Within EAM (force field), AgAu4Ni [P4/mmm, #123] (strained +3% in shear between [100] and [001]) is found to have a wavenumber of the lowest-lying optical phonon at the Brillouin zone centre (negative if imaginary) of 43.47 cm^-1.